Simulation summary

formula	symmetry	theory	remark	magnetic moment [Bohr magnetons per atom]	lab value
CaNiO2	R-3m	r2SCAN+U	-	0.00	-
SrCr2S4	Imma	DFT-r2SCAN	-	0.86	-
Cr2O3Cl3	Cc	r2SCAN+rVV10	-	0.00	-
Na2Cu4S3	P-31m	r2SCAN+rVV10	-	0.00	-
NaEr(SO4)2	P21/m	r2SCAN0	4f moments left out	0.00	-
K2CuF4	I4/mmm	DFT-r2SCAN	the magnetic order is undecided	0.14	-
TlCuP2S6	R3	r2SCAN+rVV10	-	0.00	-
Li2BaAs2	P4/mmm	HSEsol	-	0.00	-
SrGdRu4P4	P4/mmm	DFT-r2SCAN	-	0.00	-
YZn3N3	R3m	DFT-HSE06	-	0.00	-
RbPbF3	R-3	DFT-r2SCAN	-	0.00	-
NaNiF3	Pm-3m	r2SCAN+U	-	0.00	NaNiF3 (phase not stated): saturation moment per atom = 0.0118 μB (in a saturating field, 77 K, weak ferromagnetic moment of canted antiferromagnet)
CuNi3MnO5	Cm	r2SCAN+U	-	0.60	-
LiBiF4	P4/nbm	r2SCAN+U	-	0.00	-
LiSrTaO4	P4/nmm	DFT-r2SCAN	-	0.00	-
SrTiTeO6	P312	DFT-PBE	-	0.00	-
KAuTe	P63/mmc	PBE+D3	-	0.00	-
Na2Mg(SO3)2·2H2O	P-1	HSE06+D3	-	0.00	-
Tl4MoO5	R3	DFT-r2SCAN	-	0.00	-
cubic K2LiAlF6	Fm-3m	r2SCAN0	-	0.00	-
orthorhombic perovskite CaTaO2N	-	DFT-PBE	-	0.00	-
LaTa2O5N	P4/mmm	DFT-r2SCAN	-	0.00	-
LiNi2ScO4	Cmmm	r2SCAN+U	-	0.00	-
TiVCP	P-3m1	DFT-r2SCAN	-	0.00	-